[r2SCAN+rVV10 shifted to the HSE06 gap] CeNa2NpTe4 [P2/m, No. 10]: calculated onset–gap separation (E_onset − E_gap) = 0.20 eV, direct optical absorption onset E_onset at 10 μm⁻¹ = 2.15 eV, α_direct at λ = 589 nm = 7.2 per μm, ideal solar conversion efficiency of a 0.5 micron thick PV cell without phonon-assisted absorption = 22.8 %
[r2SCAN+rVV10 shifted to the HSE06 gap] Cs2S5Th2 [Cmce, No. 64]: calculated onset–gap separation (E_onset − E_gap) = 1.09 eV, direct optical absorption onset E_onset at 10 μm⁻¹ = 3.43 eV, α_direct at λ = 589 nm = 0.74 per μm, ideal solar conversion efficiency of a 0.5 micron thick PV cell without phonon-assisted absorption = 11.6 %
[r2SCAN shifted to the HSE06 gap + spin-orbit coupling] Ba4SrTe5 [I4/mmm]: calculated onset–gap separation (E_onset − E_gap) = 0.39 eV, direct optical absorption onset E_onset at 10 μm⁻¹ = 2.98 eV, α_direct at λ = 589 nm = 0.013 per μm, ideal solar conversion efficiency of a 0.5 micron thick PV cell without phonon-assisted absorption = 12.1 %
[r2SCAN+rVV10 shifted to the HSE06 gap] Na8Bi2Se [Immm]: calculated onset–gap separation (E_onset − E_gap) = 0.34 eV, direct optical absorption onset E_onset at 10 μm⁻¹ = 1.96 eV, α_direct at λ = 589 nm = 13 per μm, ideal solar conversion efficiency of a 0.5 micron thick PV cell without phonon-assisted absorption = 4.3 %